First-principles data

* LiSc (P4/mmm): PET-OMat-S (machine-learned potential) (remark: doubtful: the cell and its end members may not have kept one structure) ΔE_mix vs. Fm3̄m Sc and Fm3̄m Li 215.3 meV atom⁻¹